Computed values

Crystal, Case, Theory, Site-projected magnetic moment of the N (atomic spheres) at 4.89 fs [Bohr magnetons], Site-projected magnetic moment of the N (atomic spheres) at 10.14 fs [Bohr magnetons], Site-projected magnetic moment of the N (atomic spheres) at 14.96 fs [Bohr magnetons], Site-projected magnetic moment of the N (atomic spheres) at 21.94 fs [Bohr magnetons], Site-projected magnetic moment of the N (atomic spheres) at 30.68 fs [Bohr magnetons], Site-projected magnetic moment of the N (atomic spheres) at 42.5 fs [Bohr magnetons]
adsorbate-free GaN(10-10), "recoil ejection of N from the surface, N sitting 0.91 Å below the top atom, 4-fold coordinated to substrate Ga, one run after a 9.16 eV kick straight out along the normal, lateral cell area 0.99 nm², 0 K", r2SCAN molecular dynamics, 0.00, 0.00, 0.00, 1.03, 1.31, 1.56